Simulation summary

SiH3CH3 on Si-terminated Mo3Si(110) with a preadsorbed PF3 density of 3.7 × 10¹⁴ cm⁻², supercell area of 1.35 nm²
functional: RPBE//rev-vdW-DF2
remark: the same calculation in rev-vdW-DF2 missed its lab check on clean surfaces; the layer rearranges into a higher form than its reference, and a lower one may exist
surface binding energy of the adsorbate, Eb (negative if bound): 0.11 eV
ΔE_ads relative to the clean surface (positive = weaker adsorption): 0.86 eV

MgCp2 adsorbed on amorphous HfO2 with 6.7 F per nm², molecularly adsorbed at 0.84 per nm²
functional: r²SCAN+rVV10
remark: not checked against measurements; partly dissociated, with a bond stretched by over 18%; one small patch, and a learned potential made the glass; the surface is metastable, as it has a lower form; a bond of the surface opens
adsorption energy, negative when adsorption is favourable: -1.48 eV